DFT results

When Au₂In₂Mg₅Pd (P4/mbm) is calculated with r²SCAN, the Pd 4d orbital occupancy per atom is 9.7, the occupied Pd 4d band centre relative to E_F is -3.42 eV, the Au 5d orbital occupancy per atom is 9.8, the occupied Au 5d band centre relative to E_F is -5.26 eV, the In 5s orbital occupancy per atom is 1.5 and the occupied In 5s band centre relative to E_F is -5.22 eV.

We ran r²SCAN on BaGa₃Pd (Cmcm) and found that its Ga 4p orbital occupancy per atom is 2.2 and its occupied Ga 4p band centre relative to E_F is -2.74 eV.

When Y7RhS5 (Cmcm) is calculated with r²SCAN, the Y 4d orbital occupancy per atom is 2.1, the Rh 4d orbital occupancy per atom is 8.4, the occupied Rh 4d band centre relative to E_F is -2.32 eV, the S 3p orbital occupancy per atom is 4.6 and the occupied S 3p band centre relative to E_F is -5.39 eV.

We ran r²SCAN on GaSr (P1̄) and found that its Ga 4s orbital occupancy per atom is 1.4, its occupied Ga 4s band centre relative to E_F is -5.85 eV, its Ga 4p orbital occupancy per atom is 2.8 and its occupied Ga 4p band centre relative to E_F is -1.72 eV.